DFT results

Crystal  Symmetry  System  Functional  Result  measured
Ag2MoO4  Fd-3m  -  mBJ  computed difference between the lowest direct gap and the fundamental band gap in mBJ 0.00 eV  -
Ta6Co16Ge7  Fm-3m  -  DFT-r2SCAN  K0 221 GPa  -
Ba2MgH6  P-3m1  -  DFT-HSE06  computed E_gap 3.9 eV  -
YZrCo6B4  Pmmm  -  DFT-r2SCAN  volume 10 Å³ per atom  -
CuZnP2O7  C2  -  r²SCAN+U  computed E_gap 2.1 eV  -
chalcopyrite CdSnP2  I-42d  -  DFT-r2SCAN  formation energy per atom -0.2 eV atom⁻¹  formation enthalpy = -89.8 kJ/mol
Sr2Pt7Al12  P-6  -  the RPA on formation and cohesion (on r²SCAN's orbitals)  RPA cohesive energy 4.80 eV atom⁻¹; RPA formation energy -0.96 eV atom⁻¹  -
ZnTa2O6  Imm2  -  DFT-r2SCAN  mass per unit volume 8.01 g/cm³; signed distance to the hull of all other phases (positive above) 47 meV per atom; cohesive energy per atom 6.57 eV atom⁻¹  -
X2-Sc2SiO5  -  compare: mixture  DFT (LDA)  LDA equilibrium volume 11.13 Å³ per atom; formation energy in the local density approximation -3.635 eV atom⁻¹  -
BaPtIn2  Cmcm  (112) surface  DFT-r2SCAN  vacuum work function 3.2 eV  -
Sr4Mo3O10  I4/mmm  -  r²SCAN+DMFT at 600 K  magnetic-ion share of the DMFT DOS at the gap edge where that share is smaller (0 if gapless or if a wide band sets the gap) 0.00 %  -
CaSbO2Cl  P21/m  -  derived from diffusion Monte Carlo on cohesion (with LDA's fixed nodes) and from the RPA on formation and cohesion (on r²SCAN's orbitals)  cohesive energy missed by the RPA 0.24 eV atom⁻¹  -
Hf2Ni3Al5  Cmc21  (111) surface, spin polarisation off  DFT-r2SCAN  γ_surf 2.1 J/m2  -
V2Si2O7  P-1  -  DFT (HSE06)  Eg (HSE06 starting point for G₀W₀) 3.27 eV  -
Li2SrSiSe4  I-42m  (001) surface  DFT-r2SCAN  γ_surf 0.5 J/m2  -
BaMg2Se3  Immm  -  derived from diffusion Monte Carlo on cohesion (with LDA's fixed nodes) and from the RPA on formation and cohesion (on r²SCAN's orbitals)  cohesive energy missed by the RPA 0.21 eV atom⁻¹  -